DFT results

compound & space group & system & functional & result \\
\hline
pseudo-scheelite CsReO$_4$ (101) & - & top layer O, then O, Re, O, ReO$_2$, 2 O and Cs & r2SCAN & occupied surface-state energy relative to the VBM 0.69 eV; tensile surface stress τ averaged over in-plane directions 0.0 N/m \\
Pd(AsF6)2 & P-1 & (01-1) surface, ending in F over F and F & r²SCAN+rVV10 & occupied surface-state energy relative to the VBM 0.16 eV; tensile surface stress τ averaged over in-plane directions 0.0 N/m \\
alpha-SrCN$_2$ (100) & - & top layer N, then Sr & r2SCAN & occupied surface-state energy relative to the VBM 0.31 eV; onset of empty surface states below the bulk CB edge 0.17 eV; tensile surface stress τ averaged over in-plane directions -0.3 N/m \\
sillenite-type Bi$_{12}$TiO$_{20}$ (110) & - & top layer a half layer of Bi, then 3 O & r2SCAN & occupied surface-state energy relative to the VBM 0.12 eV; tensile surface stress τ averaged over in-plane directions -0.1 N/m \\
jeppeite (K$_2$Ti$_6$O$_{13}$) & - & (100)-oriented surface, top layer a half layer of O, then K & r2SCAN & occupied surface-state energy relative to the VBM 0.13 eV; tensile surface stress τ averaged over in-plane directions -0.5 N/m \\
anhydrite (CaSO4) & Cmcm & (001) surface, ending in O over CaSO2 & r2SCAN & occupied surface-state energy relative to the VBM 0.28 eV; onset of empty surface states below the bulk CB edge 0.24 eV; tensile surface stress τ averaged over in-plane directions 0.8 N/m \\
SbO(AsO4) & P212121 & (010) surface, ending in O over OAs, half a plane of O, O, Sb, O and O & r2SCAN & occupied surface-state energy relative to the VBM 2.47 eV; tensile surface stress τ averaged over in-plane directions 0.0 N/m \\
AgMg2GaSe4 & I-42m & (001) surface, ending in half a plane of Mg over 2 Se & r²SCAN+rVV10 & occupied surface-state energy relative to the VBM 0.52 eV; tensile surface stress τ averaged over in-plane directions -0.3 N/m \\